Within r2SCAN meta-GGA, Ce4Ni3Pt (Pmm2) (remark: the magnetic order is undecided) is found to have a largest atom-resolved magnetic moment of 0.88 μB, a saturation magnetization of 0.28 T, a spin polarization ratio at the Fermi energy (absolute value) of 57 % and an energy advantage of parallel spin alignment over the best alternative arrangement of 8 meV per magnetic atom.
Within rev-vdW-DF2, In2MgTe4 (R-3m) is found to have a cell volume per atom of 35 A^3/atom.